First-principles data

1. Na2LiLaCl6 [R3]: r²SCAN+rVV10 formation energy from the elements -2.36 eV/atom
2. SnCuSm3S7 [P6_3, no. 173]: r2SCAN formation energy from the elements -1.69 eV/atom
3. AuNaH3 [P-1, no. 2]: r²SCAN+rVV10 formation energy from the elements -0.13 eV/atom
4. C12H18Cl2N2O2 [P-1]: r²SCAN+rVV10 formation energy from the elements -0.29 eV/atom
5. AuLa2As2O [C2/m, no. 12]: r2SCAN formation energy from the elements -1.92 eV/atom
6. Pd2VSe4 [C2/m]: r2SCAN formation energy from the elements -0.50 eV/atom
7. LiCu(SO4)(OH) [P21/m]: r²SCAN+U formation energy from the elements -1.55 eV/atom
8. SnNiScLi [F-43m, no. 216]: r2SCAN formation energy from the elements -0.63 eV/atom
9. IrPtSb4 [P21/c]: r2SCAN formation energy from the elements -0.42 eV/atom
10. SnIn2CaCl6 [R3, no. 146]: r²SCAN+rVV10 formation energy from the elements -1.56 eV/atom
11. ScTaFeRu [P4mm]: r2SCAN formation energy from the elements -0.35 eV/atom
12. SnBi2Cs2S6 [C2/m, no. 12]: r²SCAN+rVV10 formation energy from the elements -0.83 eV/atom
13. SnRb2H4 [P2_1/m, no. 11]: r2SCAN formation energy from the elements -0.16 eV/atom
14. ordered K1.5Na0.5TlCl3 [C2/m, no. 12]: r²SCAN+rVV10 formation energy from the elements -1.88 eV/atom
15. Ca2IrGa2 [C2/c]: r2SCAN formation energy from the elements -0.61 eV/atom
16. La6MgCo3 [Cmc21]: r2SCAN formation energy from the elements 0.05 eV/atom
17. jamesonite (FePb4Sb6S14): r2SCAN formation energy from the elements -0.44 eV/atom
18. Cu2GeSe2S [Cmc21]: r2SCAN formation energy from the elements -0.31 eV/atom
19. Ga3Hf4 [P6/mmm, no. 191]: r2SCAN formation energy from the elements -0.49 eV/atom
20. Nd6N3S4Cl [Pnma, no. 62]: r2SCAN formation energy from the elements -2.09 eV/atom
21. KHg2PdBr8 [P-1]: r²SCAN+rVV10 formation energy from the elements -0.69 eV/atom
22. GaAu5Ag [P4/mmm, no. 123]: r2SCAN formation energy from the elements -0.07 eV/atom
23. SnNiCdO4 [Imma, no. 74]: r²SCAN+U formation energy from the elements -1.59 eV/atom
24. ZnBiRbSe3 [P2_1/m, no. 11]: r²SCAN+rVV10 formation energy from the elements -0.86 eV/atom